ωB97X-D3(BJ) run on ligand redistribution RuH2F3(g) + AlH3(g) → RuH3F2(g) + AlH2F(g) (remark: a species has a lower, rearranged form; a species is a high-lying doublet, not what would really form) finished: Ru–F bond distance (reacting bond, first reactant) = 1.80 Å, Ru-F Mayer BO (reacting bond, reactant 1) = 0.85, Hirshfeld stockholder charge of the first reactant's ruthenium atom = 0.71 e